Calculated properties

According to r2SCAN, LiYPdGe2 [I-4m2] has a modulus of elasticity in shear of 54 GPa and a modulus of elasticity of 136 GPa.
According to rev-vdW-DF2, Cs2Re2S5 [R-3c] has a formation energy of -0.86 eV atom⁻¹.
At the Meep, on r2SCAN level, Y2Mn2Ni15 [R-3m] shows a wire grid polarizer contrast ratio at 193 nm of 10.3 dB and a pass-axis transmittance of the wire grid at 193 nm of 26 %.
At the the Boltzmann equation for a metal (r2SCAN, scaled by Ziman's formula, with PBEsol's spin-orbit correction) level, HfIrSi [Pnma] shows a ρph(77 K) from Ziman's formula (r2SCAN, with any SOC correction) of 25.21 uOhm cm.
According to Meep, on r2SCAN, Sc3Rh4Hg [R-3m] has a contrast of the reticle's dense line/space pattern of 92.2 % and a mask's best-focus shift between two pitches of 13.2 nm.
According to Boltzmann equation in r2SCAN+U, Cs3Mn3V4O16 [P-1] has an off-diagonal share of the phonon thermal conductivity at 300 K in an r2SCAN+U BTE calculation of 34.18 % and a mean relative phonon linewidth at 300 K (BTE, r2SCAN+U) of 3.59 %.
At the r2SCAN+rVV10 level, Pr3GaTe2 [C2/m] shows a modulus of elasticity in shear of 32 GPa and a modulus of elasticity of 80 GPa.
At the r2SCAN level, β-NaFeO2-type magnesium tin nitride shows a magnetization M of 0.00 μ_B/atom.
Experiment gives BP (F-43m) a band gap of 2.0 eV (adamantine, 300 K). At the HSE06 level, c-boron phosphide shows a computed bandgap energy of 1.96 eV.
According to r2SCAN, RhBO3 [R-3c] has a modulus of elasticity in shear of 118 GPa and a modulus of elasticity of 303 GPa.
At the Meep, on r2SCAN level, CrRh3 [Pm-3m] shows a wire grid polarizer contrast ratio at 365 nm of 33.5 dB and a pass-axis transmittance of the wire grid at 365 nm of 71 %.
According to r2SCAN, Ca2AlSi3 [Imm2] has a bulk modulus of 60 GPa.